Calculated properties

Task: estimate the GGA-PBEsol result for PbVSe3 (Pm-3m) (remark: not the ground state).
Answer: lowest optical phonon at the zone centre (negative if imaginary) -117.9 cm⁻¹

Q: What does PET-MAD-S 1.6 (machine-learned potential) give for rhombohedral ordered AlP0.6As0.4 (R3m)?
A: The lowest optical phonon at the zone centre (negative if imaginary) is 61.62 cm⁻¹.

Task: estimate the PET-OMat-S (machine-learned potential) result for tetragonal niobium phosphide (NbP) (I41md) (-1% biaxial strain in the (001) plane).
Answer: lowest optical phonon at the zone centre (negative if imaginary) 178.4 cm⁻¹

Task: estimate the GGA-PBEsol result for PbCdTe2 (R-3m).
Answer: lowest optical phonon at the zone centre (negative if imaginary) 56.58 cm⁻¹

Task: estimate the GGA-PBEsol result for trigonal magnesium zinc oxide (Mg2ZnO3) (P-3m1) (-1.5% uniaxial strain along [0001]).
Answer: lowest optical phonon at the zone centre (negative if imaginary) 147.5 cm⁻¹, mean electronic relative permittivity 3.706, long-wavelength refractive index (mean over directions) 1.925 and birefringence (extraordinary less ordinary index) -0.029

Q: What does GGA-PBEsol give for orthorhombic tungsten molybdenum silicide (W2MoSi6) (C222) (at 10 GPa)?
A: The lowest optical phonon at the zone centre (negative if imaginary) is 162.0 cm⁻¹.

Q: What does MACE-MPA-0 (machine-learned potential) give for Ba2SrPBi (P4/mmm)?
A: The lowest optical phonon at the zone centre (negative if imaginary) is 33.66 cm⁻¹.

Q: What does SevenNet-0 (machine-learned potential) give for cubic calcium fluoride (CaF2) (Fm-3m)?
A: The lowest optical phonon at the zone centre (negative if imaginary) is 203.5 cm⁻¹.

Task: estimate the SevenNet-l3i5 (machine-learned potential) result for tetragonal hafnium tantalum titanium oxide (HfTaTi2O8) (P-4m2).
Answer: lowest optical phonon at the zone centre (negative if imaginary) -128.5 cm⁻¹

Q: What does r²SCAN give for glaserite-type K3NaSe2O8 (P-3m1) (-1.5% uniaxial strain along [1-100])?
A: The lowest optical phonon at the zone centre (negative if imaginary) is 38.59 cm⁻¹, the mean electronic relative permittivity is 2.440 and the long-wavelength refractive index (mean over directions) is 1.562.

Q: What does GGA-PBEsol give for cubic Ge3As4 (I-43d) (-0.8% biaxial strain in the (001) plane)?
A: The lowest optical phonon at the zone centre (negative if imaginary) is 39.06 cm⁻¹.

Q: What does GGA-PBEsol give for rhombohedral ordered AlAs0.5Sb0.5 (R3m) (-4.5% uniaxial strain along [0001])?
A: The lowest optical phonon at the zone centre (negative if imaginary) is 49.02 cm⁻¹.

Task: estimate the GGA-PBEsol result for tetragonal ordered AlP0.5As0.5 (P-4m2).
Answer: lowest optical phonon at the zone centre (negative if imaginary) 83.61 cm⁻¹

Q: What does PET-OMat-S (machine-learned potential) give for monoclinic titanium vanadium niobium oxide (TiV2NbO8) (Pm) (remark: doubtful: it relaxed to a cell whose proportions differ from the given one's by over 8%)?
A: The lowest optical phonon at the zone centre (negative if imaginary) is 29.77 cm⁻¹.

Q: What does GGA-PBEsol give for L12 VPd3?
A: The lowest optical phonon at the zone centre (negative if imaginary) is 141.7 cm⁻¹.

Q: What does MACE-MPA-0 (machine-learned potential) give for monoclinic silver lithium oxide (AgLi7O4) (P2/m)?
A: The lowest optical phonon at the zone centre (negative if imaginary) is -97.30 cm⁻¹.